First-principles data

Within PBE+D3, orthorhombic Ge2N2O [Imm2] (+3% [010] uniaxial strain) is found to have a mean electron effective mass of 0.34 electron masses.
Ge2Si4C [Cm] was studied in GFN1-xTB (tight binding), where its density of states within about 0.4 eV of the Fermi level equals 0.102 states/eV per atom.